DFT results

| Formula | Symmetry | System | Theory | Remark | Configurational energy relative to the ordered P-3m1 structure containing 67% unlike pairs [meV/atom] |
|---|---|---|---|---|---|
| Ti3Ru4Ni2Al3 | P-3m1 | P-3m1 ordering, 33% unlike pairs | WC | doubtful: it includes the strain energy of another functional's geometry | -0.822 |